Sr4Cu3MnO9 (Pm-3n)
functional: r2SCAN
largest altermagnetic splitting between spin-up and spin-down bands: 0.10 eV

NiCl2 (Pnnm)
functional: r2SCAN+U+rVV10
largest altermagnetic splitting between spin-up and spin-down bands: 0.52 eV
avg. altermagnetic splitting ΔE_avg: 0.051 eV
altermagnetic (AM) stabilisation energy ΔE = min(E_non-AM) − min(E_AM): 16.4 meV per magnetic atom

K3TaMn2P4 (Cm)
functional: r2SCAN+rVV10
largest altermagnetic splitting between spin-up and spin-down bands: 1.10 eV
avg. altermagnetic splitting ΔE_avg: 0.398 eV
altermagnetic (AM) stabilisation energy ΔE = min(E_non-AM) − min(E_AM): 0.1 meV per magnetic atom

MnSnN2 (Pna21)
functional: r2SCAN+rVV10
largest altermagnetic splitting between spin-up and spin-down bands: 0.13 eV
avg. altermagnetic splitting ΔE_avg: 0.019 eV
altermagnetic (AM) stabilisation energy ΔE = min(E_non-AM) − min(E_AM): 28.0 meV per magnetic atom

CrVSCl3 (C2/c)
functional: r2SCAN+U+rVV10
largest altermagnetic splitting between spin-up and spin-down bands: 0.44 eV
avg. altermagnetic splitting ΔE_avg: 0.084 eV
altermagnetic (AM) stabilisation energy ΔE = min(E_non-AM) − min(E_AM): 13.0 meV per magnetic atom

Fe2ClF5 (Imm2)
functional: r2SCAN+U
largest altermagnetic splitting between spin-up and spin-down bands: 0.56 eV
avg. altermagnetic splitting ΔE_avg: 0.081 eV
altermagnetic (AM) stabilisation energy ΔE = min(E_non-AM) − min(E_AM): 35.9 meV per magnetic atom

Mn(SeH)2 (Fdd2)
functional: r2SCAN+rVV10
largest altermagnetic splitting between spin-up and spin-down bands: 0.12 eV
avg. altermagnetic splitting ΔE_avg: 0.029 eV
altermagnetic (AM) stabilisation energy ΔE = min(E_non-AM) − min(E_AM): 36.2 meV per magnetic atom

VBr2Cl (Fddd)
functional: r2SCAN+U+rVV10
largest altermagnetic splitting between spin-up and spin-down bands: 0.14 eV
avg. altermagnetic splitting ΔE_avg: 0.031 eV
altermagnetic (AM) stabilisation energy ΔE = min(E_non-AM) − min(E_AM): 2.3 meV per magnetic atom

LiRuO2F2 (P-421m)
functional: r2SCAN
largest altermagnetic splitting between spin-up and spin-down bands: 0.58 eV
avg. altermagnetic splitting ΔE_avg: 0.161 eV
altermagnetic (AM) stabilisation energy ΔE = min(E_non-AM) − min(E_AM): 0.0 meV per magnetic atom

rutile MnO2
functional: r2SCAN+U
largest altermagnetic splitting between spin-up and spin-down bands: 0.62 eV
avg. altermagnetic splitting ΔE_avg: 0.087 eV
altermagnetic (AM) stabilisation energy ΔE = min(E_non-AM) − min(E_AM): 0.1 meV per magnetic atom

CsCrCl3 (C2221)
functional: r2SCAN+rVV10
largest altermagnetic splitting between spin-up and spin-down bands: 0.02 eV
avg. altermagnetic splitting ΔE_avg: 0.004 eV
altermagnetic (AM) stabilisation energy ΔE = min(E_non-AM) − min(E_AM): 21.2 meV per magnetic atom

KMoF4 (P4/mbm)
functional: r2SCAN
largest altermagnetic splitting between spin-up and spin-down bands: 0.01 eV
altermagnetic (AM) stabilisation energy ΔE = min(E_non-AM) − min(E_AM): -0.2 meV per magnetic atom

Mn2CrI6 (Pnnm)
functional: r2SCAN+U+rVV10
largest altermagnetic splitting between spin-up and spin-down bands: 0.38 eV
avg. altermagnetic splitting ΔE_avg: 0.051 eV
altermagnetic (AM) stabilisation energy ΔE = min(E_non-AM) − min(E_AM): 5.0 meV per magnetic atom

LiNiCoF6 (P42nm)
functional: r2SCAN
largest altermagnetic splitting between spin-up and spin-down bands: 0.22 eV
avg. altermagnetic splitting ΔE_avg: 0.031 eV
altermagnetic (AM) stabilisation energy ΔE = min(E_non-AM) − min(E_AM): 6.0 meV per magnetic atom

CsCrBr3 (C2/c)
functional: r2SCAN+rVV10
largest altermagnetic splitting between spin-up and spin-down bands: 0.15 eV
avg. altermagnetic splitting ΔE_avg: 0.051 eV
altermagnetic (AM) stabilisation energy ΔE = min(E_non-AM) − min(E_AM): 0.0 meV per magnetic atom

CuMg2O3 (C2/c)
functional: r2SCAN
largest altermagnetic splitting between spin-up and spin-down bands: 0.34 eV
avg. altermagnetic splitting ΔE_avg: 0.090 eV
altermagnetic (AM) stabilisation energy ΔE = min(E_non-AM) − min(E_AM): 0.1 meV per magnetic atom

BiCrO3 (R3c)
functional: r2SCAN+U
largest altermagnetic splitting between spin-up and spin-down bands: 0.26 eV
avg. altermagnetic splitting ΔE_avg: 0.046 eV
altermagnetic (AM) stabilisation energy ΔE = min(E_non-AM) − min(E_AM): 3.8 meV per magnetic atom

MnFeF4 (I41md)
functional: r2SCAN+rVV10
largest altermagnetic splitting between spin-up and spin-down bands: 0.04 eV
avg. altermagnetic splitting ΔE_avg: 0.016 eV
altermagnetic (AM) stabilisation energy ΔE = min(E_non-AM) − min(E_AM): 18.2 meV per magnetic atom

TlCuFe2O4 (Fmm2)
functional: r2SCAN+rVV10
largest altermagnetic splitting between spin-up and spin-down bands: 0.42 eV
avg. altermagnetic splitting ΔE_avg: 0.053 eV
altermagnetic (AM) stabilisation energy ΔE = min(E_non-AM) − min(E_AM): 1.5 meV per magnetic atom

FeF3 (C2221)
functional: r2SCAN+U
largest altermagnetic splitting between spin-up and spin-down bands: 0.13 eV
avg. altermagnetic splitting ΔE_avg: 0.024 eV
altermagnetic (AM) stabilisation energy ΔE = min(E_non-AM) − min(E_AM): 1.0 meV per magnetic atom

LiCoF4 (P21)
functional: r2SCAN
largest altermagnetic splitting between spin-up and spin-down bands: 0.20 eV
avg. altermagnetic splitting ΔE_avg: 0.027 eV
altermagnetic (AM) stabilisation energy ΔE = min(E_non-AM) − min(E_AM): 0.0 meV per magnetic atom

CrVBr4 (C2/c)
functional: r2SCAN+U
largest altermagnetic splitting between spin-up and spin-down bands: 0.16 eV
avg. altermagnetic splitting ΔE_avg: 0.032 eV
altermagnetic (AM) stabilisation energy ΔE = min(E_non-AM) − min(E_AM): 6.7 meV per magnetic atom

CuNiO(SO4) (C2/c)
functional: r2SCAN
largest altermagnetic splitting between spin-up and spin-down bands: 0.40 eV
avg. altermagnetic splitting ΔE_avg: 0.078 eV
altermagnetic (AM) stabilisation energy ΔE = min(E_non-AM) − min(E_AM): 3.4 meV per magnetic atom

LiNi2F5 (I41/amd)
functional: r2SCAN+U
largest altermagnetic splitting between spin-up and spin-down bands: 0.38 eV
avg. altermagnetic splitting ΔE_avg: 0.074 eV
altermagnetic (AM) stabilisation energy ΔE = min(E_non-AM) − min(E_AM): 1.8 meV per magnetic atom

KTcF6 (P42/mcm)
functional: r2SCAN+rVV10
largest altermagnetic splitting between spin-up and spin-down bands: 0.01 eV
avg. altermagnetic splitting ΔE_avg: 0.002 eV
altermagnetic (AM) stabilisation energy ΔE = min(E_non-AM) − min(E_AM): 0.3 meV per magnetic atom

MnFeRhCl6 (P21212)
functional: r2SCAN+rVV10
largest altermagnetic splitting between spin-up and spin-down bands: 0.35 eV
avg. altermagnetic splitting ΔE_avg: 0.066 eV
altermagnetic (AM) stabilisation energy ΔE = min(E_non-AM) − min(E_AM): 2.7 meV per magnetic atom

CsWCl6 (C2/c)
functional: r2SCAN+U+rVV10
largest altermagnetic splitting between spin-up and spin-down bands: 0.21 eV
avg. altermagnetic splitting ΔE_avg: 0.058 eV
altermagnetic (AM) stabilisation energy ΔE = min(E_non-AM) − min(E_AM): 0.1 meV per magnetic atom

CoFeVO5 (C2/c)
functional: r2SCAN+U
largest altermagnetic splitting between spin-up and spin-down bands: 0.37 eV
avg. altermagnetic splitting ΔE_avg: 0.092 eV

CuFeBr4 (P-42c)
functional: r2SCAN+rVV10
largest altermagnetic splitting between spin-up and spin-down bands: 0.22 eV
avg. altermagnetic splitting ΔE_avg: 0.045 eV
altermagnetic (AM) stabilisation energy ΔE = min(E_non-AM) − min(E_AM): 1.8 meV per magnetic atom

Fe3O2F5 (C2)
functional: r2SCAN+U
largest altermagnetic splitting between spin-up and spin-down bands: 0.30 eV
avg. altermagnetic splitting ΔE_avg: 0.056 eV
altermagnetic (AM) stabilisation energy ΔE = min(E_non-AM) − min(E_AM): 19.8 meV per magnetic atom

FeNbO4 (I41md)
functional: r2SCAN+U
largest altermagnetic splitting between spin-up and spin-down bands: 0.61 eV
avg. altermagnetic splitting ΔE_avg: 0.102 eV
altermagnetic (AM) stabilisation energy ΔE = min(E_non-AM) − min(E_AM): 32.0 meV per magnetic atom

CoBrCl (Pmn21)
functional: r2SCAN+U
largest altermagnetic splitting between spin-up and spin-down bands: 0.24 eV
avg. altermagnetic splitting ΔE_avg: 0.045 eV
altermagnetic (AM) stabilisation energy ΔE = min(E_non-AM) − min(E_AM): 8.1 meV per magnetic atom